Simulation summary

## Ba2CuAuO4 (P4/mmm)
DFT (PBEsol) results
density of states within about 0.4 eV of the Fermi energy: 0.688 states/eV per atom

## NiCu2Al (Cm), neutral Cu vacancy (next to 3 Al and 9 Cu), 36-atom cell
DFT (r2SCAN) results
density of states within about 0.4 eV of the Fermi energy: 0.504 states/eV per atom

## Pd2Si (P31m), Cu substituting for Pd (4-fold site), 1 in 18
v2-sregTM results
density of states within about 0.4 eV of the Fermi energy: 0.186 states/eV per atom

## Ti6PdAu (Pm-3), point defect Pt_Pd, 1 in 4
DFT (PBEsol) results
density of states within about 0.4 eV of the Fermi energy: 1.185 states/eV per atom